{"formula": "Al5W", "sg": "P6322", "xc": "DFT-LDA", "remark": "doubtful: it includes the strain energy of another functional's geometry", "ΔH_f [eV per atom]": -0.17}
{"formula": "WMoSe4", "case": "sheet, +0.5% biaxial strain in its plane", "xc": "GGA-PBEsol", "avg. NN distance r_NN [Å]": 2.521, "height difference Δz between the highest and lowest atoms [Å]": 3.326, "minimum first-shell coordination distance d_min of W [Å]": 2.520, "longest W–neighbour distance in the first coordination sphere [Å]": 2.525}
{"formula": "AlCuGeSe4", "sg": "I-4", "xc": "GGA-PBEsol", "remark": "doubtful", "electron band mass [mₑ]": 0.52}
{"formula": "ordered Sc0.75Al0.25N", "sg": "Cmmm", "xc": "PET-OMat-S (machine-learned potential)", "Hill-averaged shear modulus G_H [GPa]": 144.6, "modulus of elasticity (Hill average) [GPa]": 351.7, "Voigt-Reuss-Hill Poisson ratio ν_VRH": 0.216, "isotropic aggregate V_P [km/s]": 9.777, "shear sound speed (polycrystalline) [km/s]": 5.886, "Debye temperature from elastic constants [K]": 875.8}
{"formula": "LaLu2O6Sc", "sg": "P3m1", "xc": "LDA (VWN)", "electron band mass [mₑ]": 1.29}
{"formula": "O2SnZn", "sg": "P3m1", "case": "under an applied pressure of 12 GPa", "xc": "PET-OMat-S (machine-learned potential)", "ΔH relative to R-3m [meV atom⁻¹]": -0.53}
{"formula": "W4Se5Te3", "sg": "P3m1", "case": "-1.5% uniaxial strain along [1-100]", "xc": "PBE+D3(BJ)", "remark": "doubtful", "orientationally averaged effective hole mass (harmonic average) [mₑ]": 1.069}
{"formula": "LaO3Sb", "sg": "P21/m", "xc": "GGA-PBE", "lowest Γ-point phonon frequency excluding acoustic modes (imaginary reported as negative) [1/cm]": -98.15, "mean electronic dielectric constant ε_∞": 5.521, "orientationally averaged refractive index in the long-wavelength limit": 2.350}